When Sr₂PdAl₃ [P6₃/mmc, #194] is calculated with DFT (r2SCAN), the mean Bader effective charge Q_B of Sr is 1.24 e, the mean Bader effective charge Q_B of Pd is -2.01 e and the mean Bader effective charge Q_B of Al is -0.15 e.

We ran DFT (r2SCAN) on TiTa₂Ir [P4₂/mmc, #131] and found that its mean Bader effective charge Q_B of Ti is 1.16 e, its mean Bader effective charge Q_B of Ta is 0.66 e and its mean Bader effective charge Q_B of Ir is -2.48 e.

When Sr₂Pt₂Zn₁₅ [R3̄m, #166] is calculated with DFT (r2SCAN), the mean Bader effective charge Q_B of Sr is 1.33 e, the mean Bader effective charge Q_B of Pt is -0.98 e and the mean Bader effective charge Q_B of Zn is -0.05 e.

We ran r²SCAN+rVV10 on NaBiCd₂Cl₈ [P2/m, #10] and found that its mean Bader effective charge Q_B of Na is 0.88 e, its mean Bader effective charge Q_B of Bi is 1.78 e, its mean Bader effective charge Q_B of Cd is 1.24 e and its mean Bader effective charge Q_B of Cl is -0.64 e.

When KSn₂Cl₅ [I4/mcm, #140] is calculated with r²SCAN+rVV10, the mean Bader effective charge Q_B of K is 0.88 e, the mean Bader effective charge Q_B of Sn is 1.32 e and the mean Bader effective charge Q_B of Cl is -0.70 e.

We ran DFT (r2SCAN) on Co₂ZrSi [Cmcm, #63] and found that its mean Bader effective charge Q_B of Co is -0.63 e, its mean Bader effective charge Q_B of Zr is 1.59 e and its mean Bader effective charge Q_B of Si is -0.33 e.

When BeSiO₃ [Ibam, #72] is calculated with DFT (r2SCAN), the mean Bader effective charge Q_B of Be is 1.77 e, the mean Bader effective charge Q_B of Si is 3.35 e and the mean Bader effective charge Q_B of O is -1.71 e.

We ran DFT (r2SCAN) on C-type indium metaphosphate and found that its mean Bader effective charge Q_B of In is 2.19 e, its mean Bader effective charge Q_B of P is 3.90 e and its mean Bader effective charge Q_B of O is -1.54 e.

When Cd₃AsCl₃ [Pnma, #62] is calculated with r²SCAN+rVV10, the mean Bader effective charge Q_B of Cd is 0.88 e, the mean Bader effective charge Q_B of As is -0.64 e and the mean Bader effective charge Q_B of Cl is -0.67 e.

We ran r²SCAN+rVV10 on C6H5Br3Se [C2/c] and found that its mean Bader effective charge Q_B of C is -0.06 e, its mean Bader effective charge Q_B of H is 0.07 e, its mean Bader effective charge Q_B of Se is 0.69 e and its mean Bader effective charge Q_B of Br is -0.24 e.

We ran DFT (r2SCAN) on Na₂Rh₂GeS₆ [C2/m, #12] and found that its mean Bader effective charge Q_B of Na is 0.86 e, its mean Bader effective charge Q_B of Rh is 0.64 e, its mean Bader effective charge Q_B of Ge is 1.37 e and its mean Bader effective charge Q_B of S is -0.73 e.

We ran DFT (r2SCAN) on SrScCu₁₀ [Pmmm, #47] and found that its mean Bader effective charge Q_B of Sr is 1.33 e, its mean Bader effective charge Q_B of Sc is 1.66 e and its mean Bader effective charge Q_B of Cu is -0.30 e.